At the r²SCAN+rVV10 level, K3LaBi2Se6 (C2/m) shows a bulk modulus of 38 GPa.